Calculated properties

Compound  Symmetry  Functional  Remark  Calculated E_gap [eV]
MnNi2 intermetallic  Cmcm  DFT-PBEsol  not the ground state  0.00